Calculated properties

DD-r²SCANH predicts that Al$_{2}$SrC$_{2}$ in No. 164 has a calculated band gap of 1.3 eV.
mBJ predicts that Cd$_{3}$Te$_{2}$Se in No. 8 has a calculated band gap of 1.5 eV.
LAK predicts that RhAgCs$_{2}$H$_{6}$ in No. 164 has a calculated band gap of 3.0 eV.
GW (G₀W₀@HSE06) gives CaKRbH$_{4}$ in No. 107 a calculated band gap of 6.5 eV.
HSE06 hybrid DFT gives Ga$_{2}$InAg$_{3}$S$_{6}$ in No. 12 a calculated band gap of 1.9 eV.
HSE06 hybrid DFT gives InGa2AlP4 in P3m1 a calculated band gap of 1.9 eV.
r2SCAN meta-GGA gives Ag$_{5}$Ni in No. 65 (+1.5% biaxial strain in the (001) plane) a calculated band gap of 0.0 eV.
HSE06 hybrid DFT gives BiInScO$_{2}$ in No. 107 (+1.2% biaxial strain in the (001) plane) a calculated band gap of 0.0 eV.